Na2BaSnS4 (space group Fddd)
functional: PBE
net magnetization: 0.0 μB per atom

Ba1 Mg1 P2 Zn1 (space group #156)
functional: LAK
volume: 24 Å³/atom

AuTeBr7 (space group P-1)
functional: r2SCAN+rVV10
volume: 32 Å³/atom

La1 Pt2 Sn2 (space group #12)
functional: r2SCAN
calculated band gap: 0.0 eV

Fe1 Pa2 Si3 (space group #44)
functional: r2SCAN
crystal density: 9.17 g/cm^3
energy relative to competing phases: 9 meV atom⁻¹
cohesive energy of the solid: 5.76 eV atom⁻¹
density of states at the Fermi level: 0.88 per eV per atom

Bi1 Cl6 K2 Tl1 (space group #225)
functional: r2SCAN+rVV10
crystal density: 3.26 g/cm^3
energy relative to competing phases: 151 meV atom⁻¹
cohesive energy of the solid: 3.00 eV atom⁻¹

Ba1 Ca1 O6 Sr1 W1 (space group #8)
functional: r2SCAN
volume: 14 Å³/atom

K1 Li1 Te1 (space group #194)
functional: DD-RSH-CAM with spin-orbit coupling
calculated lowest direct band-to-band transition energy minus band gap in DD-RSH-CAM: 0.00 eV

Ag3Co(CN)6 (space group P-31m)
functional: r2SCAN
E_f: 0.4 eV atom⁻¹

Ba1 Cd1 Sn1 Te4 (space group #82)
functional: r2SCAN, from the elastic constants
compressional wave speed in the polycrystal: 2.53 km s⁻¹
shear-wave speed in the polycrystal: 1.43 km s⁻¹
elastic Debye temperature: 138 K

Ba2 Ge1 Se4 (space group #11)
functional: G0W0 with spin-orbit coupling
calculated band gap: 2.9 eV

N1 Na1 O1 (space group #12)
functional: HSE06
net magnetization: 0.0 μB per atom